Simulation summary

Compound & System & Method & Remark & log10 of the uptake rate on hydrogen-terminated silicon relative to SiO$_2$ at 150 °C & log10 of the uptake rate on hydrogen-terminated silicon relative to SiO$_2$ at 250 °C & log10 of the uptake rate on hydrogen-terminated silicon relative to SiO$_2$ at 350 °C \\
\hline
(100)-oriented Si substrate (2×1, every dimer atom bonded to one H) relative to an amorphous SiO$_2$ substrate (4.1 OH/nm²) & initial uptake of dimethylbis(methylcyclopentadienyl)hafnium with no inhibitor, precursor supplied at 10 Pa & transition-state theory on ωB97M-V//r2SCAN+rVV10 (no better than guessing on published processes) & r2SCAN+rVV10 missed its lab check on sticking probabilities; first steps on ideal surfaces, not a film's selectivity; one patch of a glass that a learned potential made; the slab has a lower form; this approach missed its lab check on selectivity & -11.8 & -9.5 & -7.9 \\